Simulation summary

Calculations on Ca₃RbCs₄Br₁₂ in Im3̄m with r²SCAN+rVV10 yield a states at the Fermi level of 0.77 per eV per atom. Calculations on ZnCuPtHf in F4̄3m with DFT (r2SCAN) yield a states at the Fermi level of 0.50 per eV per atom. Calculations on Ir₂RhO₆ in P321 with DFT (r2SCAN) yield a states at the Fermi level of 0.48 per eV per atom. With r²SCAN+rVV10, we obtain for Tl2BiSbS4 in Imma a states at the Fermi level of 0.008 per eV per atom. Calculations on Nb4FeP in P4/mcc with DFT (r2SCAN) yield a states at the Fermi level of 0.80 per eV per atom. With DFT (r2SCAN), we obtain for TiRhSi in P-62m a states at the Fermi level of 0.75 per eV per atom. Calculations on Ir₂La₃Si₂ in Cmcm with DFT (r2SCAN) yield a states at the Fermi level of 0.61 per eV per atom. Calculations on Ga₃Sc in R3̄m with DFT (r2SCAN) yield a states at the Fermi level of 0.26 per eV per atom. Calculations on GaNbRh₂ in I4/mmm with DFT (r2SCAN) yield a states at the Fermi level of 0.35 per eV per atom. With DFT (r2SCAN), we obtain for V₁₂P₇ in P6̄ a states at the Fermi level of 0.49 per eV per atom. With DFT (r2SCAN), we obtain for Au₂P₃ in C2/m a states at the Fermi level of 0.015 per eV per atom. Calculations on CuRu₂La₃ in P4/mmm with DFT (r2SCAN) yield a states at the Fermi level of 0.40 per eV per atom.